Computed values

Within DFT-HSE06, GaTeI (P-3m1) is found to have a computed least direct gap of 1.60 eV. defect chalcopyrite HgGa2Se4 (I-4) was studied in r²SCAN, averaged at 300 K, where its mean hole mass equals 0.83 mₑ. Li4AuN (R-3m) was studied in DFT-HSE06, where its computed band gap equals 0.3 eV. Within PBEsol, from the optical spectrum, SrCu2Zn (R-3m) (wavelength: 633, thickness: 10) is found to have a plasma energy of the free electrons of 6.12 eV. Within DFT (LDA), Os2B3 (P63/mmc) is found to have a depth of absorption at 30.4 nm by TDDFT of 24.7 nm, a depth of absorption at 58.4 nm by TDDFT of 5.0 nm, a reflectance at 30.4 nm by TDDFT of 1.71 % and a reflectance at 58.4 nm by TDDFT of 42.4 %. Within DFT-r2SCAN, Li4(BH4)(NH2)3 (I213) is found to have a net magnetic moment of 0.0 μB per atom. Ba3GeSi2O9 (C2/c) (gap: G0W0) was studied in the Bethe-Salpeter equation (on r²SCAN's bands), where its binding energy of the lowest singlet exciton by the Bethe-Salpeter equation equals 0.792 eV, its height of the first bright exciton above the lowest singlet equals 314 meV, its separation of the lowest singlet from the first that isn't dark equals 0.000 meV, its total oscillator strength of the first bright exciton equals 0.92 per nm³, its best-polarised oscillator strength of the first bright exciton equals 2.8 per nm³ and its height of the lowest singlet exciton above the lowest triplet equals 390.1 meV. Rh3Te4 (C2/m) was studied in PBEsol, at 300 K with vibrations, where its volume at 300 K with vibrations by PBEsol equals 21.63 Å³ per atom. Ti2SbS (P63/mmc) was studied in DFT-r2SCAN, where its energy above competing phases equals 36 meV/atom. MgGa2As2Se2S2 (P-3m1) was studied in DFT-HSE06, where its computed least direct gap equals 1.32 eV. Within DFT-r2SCAN, V3IrBe4 (Im-3m) is found to have a volume of 11 Å³ per atom. Cs2CdCl2F2 (I4/mmm) was studied in r²SCAN+rVV10, where its volume equals 26 Å³ per atom. CaPd2Cd2 (I4/mmm) was studied in DFT-r2SCAN, where its net magnetic moment equals 0.0 μB per atom. Zn2F5 (Immm) was studied in r²SCAN+rVV10, where its density equals 4.33 g/cm³, its energy above competing phases equals 104 meV/atom, its cohesive energy equals 3.27 eV/atom and its states at Fermi level equals 0.34 per eV per atom. Y2ZnGa2O7 (P63mc) was studied in DFT-r2SCAN, where its volume equals 12 Å³ per atom. PaWBeB (P212121) was studied in DFT-PBEsol, where its volume equals 14 Å³ per atom.